When a C atom (in CH3; bonded to 3 H, and to 2 Rh of the surface) of reacted SiMe3Cl (split into C2H6Si (on Rh), CH3 (on Rh) and Cl (on Rh)) on bare Rh(111) (coverage 1.01 per nm²) is calculated with r2SCAN on r2SCAN+rVV10 geometries (remark: other products may be lower), the atoms-in-molecules (AIM) charge on C in the ground state is -0.20 e, the Bader charge of C with the core hole (hole charge included) is -1.07 e and the increase in the adsorbate's Bader electron population with the core hole (an overestimate of the charge transfer) is 0.79.
When the reaction CH3CH* → CH2CH* + H* on Si-terminated Mo5Si3(110) is calculated with r2SCAN+rVV10//rev-vdW-DF2 (remark: not checked against measurements), the ΔE_rxn (species adsorbed separately) is -0.03 eV.
When H2* dissociation to 2 H* on Mo(110) pre-covered with 10.7 O atoms/nm² (cell cross-section 1.12 nm^2) is calculated with harmonic transition-state theory on r2SCAN+rVV10//rev-vdW-DF2 (remark: the same calculation in rev-vdW-DF2 missed its lab check on clean surfaces' barriers; the layer rearranges into a lower form than its reference; the layer has a lower arrangement that the search missed), the 300 °C reverse rate constant per site at unit coverages, log10(k/s⁻¹) is 5.6.
We ran r2SCAN + Boltzmann transport on P-3m1 Pt2Al3(01-12) under a thin melt-quenched SiO2 layer (surface cell of 151 Å², layer of 40 atoms/nm², ensemble average over 2 samples) (remark: this method missed its lab check on pure metals; a learned potential made the layer) and found that its 1 − p, with p the Fuchs specularity parameter (0 for specular reflection) is 0.884, its excess resistivity × film thickness per surface, thick-film limit, mean over current directions is 25.51 μΩ cm nm, its (ρ − ρ_bulk)·d per surface of a thick film, current parallel to [2-1-10] is 21.05 μΩ cm nm and its (ρ − ρ_bulk)·d per surface of a thick film, current parallel to [01-1-1] is 29.97 μΩ cm nm.